Simulation summary

- AuScTe2 (space group P2_1/c): r2SCAN+rVV10 computed layer band gap 0.89 eV, computed layer band gap with spin-orbit coupling 0.83 eV
- In3SeBr7 (space group P3m1): HSE computed layer band gap 3.44 eV
- C16H12CoN8 (space group P-1): HSE computed layer band gap 3.42 eV
- GaGeSe3 (space group P-31m): HSE computed layer band gap 2.04 eV
- ThTe3 (space group Cmcm): r2SCAN+rVV10 computed layer band gap 1.02 eV, computed layer least direct gap 1.16 eV, computed layer band gap with spin-orbit coupling 0.85 eV
- CaBiSe2F (space group P4/nmm): r2SCAN+rVV10 computed layer band gap 1.01 eV, computed layer band gap with spin-orbit coupling 0.33 eV
- Na2(NH3)2B12H12 (space group P-3m1): HSE computed layer band gap 5.57 eV
- ordered SnSe0.5S1.5 (space group R-3m): HSE computed layer band gap 2.05 eV
- PbSnBr4 (space group C2/m): HSE computed layer band gap 3.02 eV
- NpS2I2 (space group C2/m): r2SCAN+rVV10 computed layer band gap 0.99 eV, computed layer least direct gap 1.01 eV, computed layer band gap with spin-orbit coupling 0.88 eV
- C5H6O6U (space group P21/c): HSE computed layer band gap 4.86 eV
- GeNbTe6 (space group C2/m): r2SCAN+rVV10 computed layer band gap 0.00 eV
- RbNbOBr2Cl2 (space group C2): HSE computed layer band gap 3.14 eV
- Sc2PTe2 (space group R-3m): r2SCAN+rVV10 computed layer band gap 0.00 eV
- Ge3AsP2 (space group C2/m): HSE computed layer band gap 2.31 eV
- AlGeSe3 (space group P-31m): HSE computed layer band gap 2.67 eV
- lutetium oxychloride (LuOCl) (space group R-3m): HSE computed layer band gap 6.20 eV
- C26H26Cd2N4O10 (space group P-1): HSE computed layer band gap 4.47 eV
- C7H14ClN10O6Pr (space group P-1): HSE (remark: 4f levels left out) computed layer band gap 5.51 eV
- UTe2I2 (space group C2/m): HSE computed layer band gap 1.74 eV
- germanium monosulfide (GeS) (space group P4/nmm): HSE computed layer band gap 1.90 eV
- C14H10CdN6S2 (space group P-1): HSE computed layer band gap 2.93 eV
- La2CoSi (space group R3m): r2SCAN+rVV10 computed layer band gap 0.00 eV, computed layer gap of one spin 0.19 eV
- arsenic(III) sulfide (As2S3) (space group P2_1/c): r2SCAN+rVV10 computed layer band gap 2.54 eV, computed layer least direct gap 2.73 eV